Within r²SCAN, P replacing N complexed with a Ga interstitial in GaN (gallium nitride) (charge +1, C1 symmetry, local vibrational mode: the highest of 4 found about its light atoms, in a phonon gap) is found to have a fraction of the mode's kinetic energy localized on the defect's P atom of 0.68, a mode KE fraction on one nearby N of 0.08, a squared amplitude of the normalized mass-weighted eigenvector on a Ga atom 2.23 Å from the defect P of 0.07, a squared amplitude of the normalized mass-weighted eigenvector on a Ga atom 2.32 Å from the defect P of 0.05 and a polar angle θ of the displacement relative to c (defect P) of 74 degrees. Mg replacing In complexed with a P-on-In antisite in InP (indium phosphide) (charge +1, Cs symmetry, local vibrational mode: the 4th highest of 12 found about its light atoms) was studied in r²SCAN (remark: further local modes may be missing), where its fractional contribution to the mode kinetic energy from one P neighbor 2.23 Å from the defect's P equals 0.04, its proportion of the mode's vibrational kinetic energy localized on one P neighbor 2.27 Å from the P of the defect (3rd highest of 3 such neighbors) equals 0.04 and its displacement angle θ relative to ⟨110⟩ (defect P) equals 1 degrees. Within r²SCAN, Ag on Zn's site next to interstitial Li in wurtzite ZnO (P63mc) (charge +1, Cs symmetry, local vibrational mode: the 2nd highest of 5) (remark: may lie within the host's longitudinal optical band) is found to have a KE(O)/KE(mode) for O at 1.84 Å from defect Li (higher ratio of 2 such atoms) of 0.29, a proportion of the vibrational mode's kinetic energy carried by an O neighbour 1.84 Å away from the Li of the defect (lesser share of 2 such neighbours) of 0.28 and a fraction of the mode's kinetic energy localized on the defect's Li atom of 0.16. Within r²SCAN, B replacing Si complexed with P replacing Si in 4H-silicon carbide (4H polytype, charge 0, Cs symmetry, local vibrational mode: the 2nd highest of 3 found about its light atoms, in a phonon gap) (remark: the defect has a further local mode, which wasn't calculated) is found to have a squared amplitude of the normalised mass-weighted eigenvector on a C atom 1.76 Å from the defect B, larger of 2 such values of 0.24, a fraction of the mode's kinetic energy localized on the defect's B atom of 0.20, a squared amplitude of the normalized mass-weighted eigenvector on a C atom 1.74 Å from the defect B of 0.20 and a lower of the kinetic energy distribution (KED) fractions for the 2 carbon atoms 1.76 Å from the defect's boron of 0.13.